Simulation summary

1. cubic SrTiO3 (Pm-3m), +2.4% uniaxial strain along [111], other dimensions held: DFT (LDA) E_strained − E_unstrained 6.717 meV per atom, tension-positive uniaxial stress 8.074 GPa
2. cubic ordered Sn₀.₇₅Si₀.₂₅C (P4̄3m), biaxial ε∥ = +0.5%, (001) plane: DFT (PBE) harmonic average of the effective mass of holes over crystal directions 0.504 m₀
3. orthorhombic Ga₃PAs₂ (Imm2): DFT (LDA) ΔHf -0.3 eV/atom
4. TiW (Cmmm), +3% uniaxial strain along [010]: DFT (PBEsol) mean atomic volume 16 A^3/atom